Crystal, Space group, Theory, Result, experimental value
Ni2SiO6, P-31m, DFT-r2SCAN, m*_e along the lightest axis 0.53 m0; effective electron mass m_n* in the direction of largest mass 0.60 m0; splitting between the lowest and next conduction bands at the conduction band minimum 0.70 eV; smallest splitting between the lowest and next conduction bands near the conduction band minimum 0.56 eV; splitting between the spin-up and spin-down conduction band minima 0.00 eV; smallest principal effective mass of holes 1.88 m0, -
bismuth tantalum oxide BiTa₃O₁₀, No. 25, DFT-r2SCAN, m*_e along the lightest axis 0.47 m0; splitting between the lowest and next conduction bands at the conduction band minimum 2.47 eV; smallest splitting between the lowest and next conduction bands near the conduction band minimum 2.45 eV; splitting between the spin-up and spin-down conduction band minima 0.00 eV; smallest principal effective mass of holes 1.43 m0; splitting between the top two valence bands at the VBM 0.02 eV, -
open-framework silicon (Si24), -, DFT-r2SCAN, m*_e along the lightest axis 0.12 m0; effective electron mass m_n* in the direction of largest mass 2.41 m0; splitting between the lowest and next conduction bands at the conduction band minimum 0.49 eV; smallest splitting between the lowest and next conduction bands near the conduction band minimum 0.09 eV; splitting between the spin-up and spin-down conduction band minima 0.00 eV; smallest principal effective mass of holes 0.16 m0, "Si (phase not stated): electron mass 0.19 m_e (smallest effective mass), hole mass 0.16 m_e (lowest hole mass)"
titanium tin oxide TiSnO₃, No. 163, DFT-r2SCAN, m*_e along the lightest axis 2.19 m0; effective electron mass m_n* in the direction of largest mass 2.50 m0; splitting between the lowest and next conduction bands at the conduction band minimum 0.09 eV; smallest splitting between the lowest and next conduction bands near the conduction band minimum 0.00 eV; splitting between the spin-up and spin-down conduction band minima 0.00 eV; smallest principal effective mass of holes 0.50 m0, -
ordered Sb₂Te₀.₅S₂.₅, No. 31, r2SCAN+D4, m*_e along the lightest axis 0.19 m0; effective electron mass m_n* in the direction of largest mass 8.88 m0; splitting between the lowest and next conduction bands at the conduction band minimum 0.02 eV; smallest splitting between the lowest and next conduction bands near the conduction band minimum 0.00 eV; splitting between the spin-up and spin-down conduction band minima 0.00 eV; smallest principal effective mass of holes 0.60 m0, -
zinc beryllium telluride ZnBe₂Te₃, No. 186, DFT-r2SCAN, m*_e along the lightest axis 0.37 m0; effective electron mass m_n* in the direction of largest mass 0.93 m0; electron density-of-states effective mass 2.75 m0; splitting between the lowest and next conduction bands at the conduction band minimum 0.09 eV; smallest splitting between the lowest and next conduction bands near the conduction band minimum 0.00 eV; splitting between the spin-up and spin-down conduction band minima 0.00 eV, -
InZnLiAsP, No. 25, DFT-r2SCAN, m*_e along the lightest axis 0.08 m0; effective electron mass m_n* in the direction of largest mass 0.11 m0; electron density-of-states effective mass 0.09 m0; splitting between the lowest and next conduction bands at the conduction band minimum 0.74 eV; smallest splitting between the lowest and next conduction bands near the conduction band minimum 0.67 eV; splitting between the spin-up and spin-down conduction band minima 0.00 eV, -
B3 beryllium telluride, -, DFT-r2SCAN, m*_e along the lightest axis 0.38 m0; effective electron mass m_n* in the direction of largest mass 0.38 m0; electron density-of-states effective mass 1.07 m0; splitting between the lowest and next conduction bands at the conduction band minimum 0.64 eV; smallest splitting between the lowest and next conduction bands near the conduction band minimum 0.63 eV; splitting between the spin-up and spin-down conduction band minima 0.00 eV, -